formula, system, method, minimum O-W internuclear distance [Å], Bader partial charge on the O solute [e], volume of the O solute's Voronoi cell [Å^3]
O interstitial at the asymmetric Σ27 (1 -4 1)/(-11 -4 5) grain boundary in bcc W (θ = 35.4°), "site ranked 1 of 88 from the most stable by a learned potential, 0.78 solute atoms per nm²", r²SCAN, 1.98, -1.29, 12.0